Calculated properties

## a-InGaZnO (In:Ga:Zn = 2:3:1), O atom (bonded to 2 In, 1 Ga and 1 Zn; 3.05 Å from the defect) at an O vacancy (charge 0; the missing O was bonded to 2 In and 1 Ga; nearest metals Ga at 1.5 Å, In at 2.4 Å, In at 2.5 Å, Zn at 2.9 Å and Ga at 2.9 Å)
LAK on r²SCAN geometries results
remark: such values missed their lab check; a learned potential made the glass
NQCC C_Q for ¹⁷O: -1.95 MHz

## amorphous Ga-Zn oxide (Ga:Zn = 2:1), O atom (bonded to 1 Ga and 2 Zn; 3.68 Å from the defect) at interstitial H (charge +1; as a hydroxyl; nearest metals Ga at 2.3 Å, Zn at 2.6 Å, Zn at 2.6 Å, Ga at 3.0 Å and Zn at 3.3 Å)
HSE06 on r²SCAN geometries results
remark: such values missed their lab check; a learned potential made the glass
NQCC C_Q for ¹⁷O: 4.69 MHz

## amorphous In-Zn oxide (In:Zn = 2:1), O atom (bonded to 3 In and 1 Zn; 3.81 Å from the defect) at interstitial H (charge -1; as a hydroxyl; nearest metals Zn at 2.5 Å, Zn at 2.6 Å, Zn at 2.6 Å, In at 2.7 Å and In at 2.8 Å)
LAK on r²SCAN geometries results
remark: such values missed their lab check; a learned potential made the glass; it may ionize in a larger cell; metals trap two of the electrons, and in HSE06 such forms are almost never as stable as charge +1
NQCC C_Q for ¹⁷O: -1.68 MHz

## a-InGaZnO (In:Ga:Zn = 1:4:1), O atom (bonded to 1 In and 2 Ga; 3.68 Å from the defect) at interstitial H (charge -1; as H on metal; nearest metals Ga at 1.6 Å, Zn at 1.8 Å, Ga at 2.8 Å, Ga at 2.9 Å and Ga at 3.0 Å)
r2SCAN results
remark: such values missed their lab check; a learned potential made the glass; usually not the lowest form at this charge
NQCC C_Q for ¹⁷O: 5.73 MHz
quadrupolar asymmetry parameter ηQ: 0.44

## gallium zinc oxide (amorphous, 5 Ga per 1 Zn), O atom (bonded to 3 Ga; to 2 Ga without the defect; 3.70 Å from the defect) at interstitial H (charge -1; as H on metal; nearest metals Ga at 1.7 Å, Ga at 1.9 Å, Ga at 2.7 Å, Ga at 3.3 Å and Ga at 3.4 Å)
LAK on r²SCAN geometries results
remark: such values missed their lab check; a learned potential made the glass; usually not the lowest form at this charge
NQCC C_Q for ¹⁷O: 5.99 MHz

## amorphous InGaZnO4, O atom (bonded to 1 In, 2 Ga and 1 Zn; 2.58 Å from the defect) at an O vacancy with one H 2.6 Å away (charge -1; as H on metal; the missing O was bonded to 1 In, 1 Ga and 1 Zn; the metals nearest to the vacant site are In at 1.5 Å, Ga at 1.6 Å, Ga at 2.6 Å, Ga at 3.5 Å and Ga at 3.6 Å)
r2SCAN results
remark: such values missed their lab check; a learned potential made the glass; the structure isn't a minimum in HSE06; metals trap two of the electrons, and in HSE06 such forms are almost never as stable as charge +1
NQCC C_Q for ¹⁷O: 2.75 MHz
quadrupolar asymmetry parameter ηQ: 0.52

## amorphous In-Ga-Zn oxide (In:Ga:Zn = 3:2:1), O atom (bonded to 3 In and 1 Ga; 3.02 Å from the defect) at an O vacancy with one H 2.0 Å away (charge -1; as H on metal; the missing O was bonded to 3 In and 1 Ga; the metals nearest to the vacant site are Ga at 1.8 Å, In at 1.8 Å, In at 2.2 Å, In at 2.4 Å and Ga at 3.8 Å)
LAK on r²SCAN geometries results
remark: such values missed their lab check; a learned potential made the glass; it may ionize in a larger cell; metals trap two of the electrons, and in HSE06 such forms are almost never as stable as charge +1
NQCC C_Q for ¹⁷O: 2.92 MHz

## indium gallium oxide (amorphous, 1 In per 5 Ga), O atom (bonded to 2 In and 2 Ga; 3.35 Å from the defect) at an O vacancy holding one H (charge -1; as H on metal; the missing O was bonded to 1 In and 2 Ga; nearest metals Ga at 1.7 Å, In at 1.8 Å, Ga at 2.2 Å, Ga at 3.2 Å and Ga at 3.3 Å)
LAK on r²SCAN geometries results
remark: such values missed their lab check; a learned potential made the glass; metals trap two of the electrons, and in HSE06 such forms are almost never as stable as charge +1
NQCC C_Q for ¹⁷O: -1.52 MHz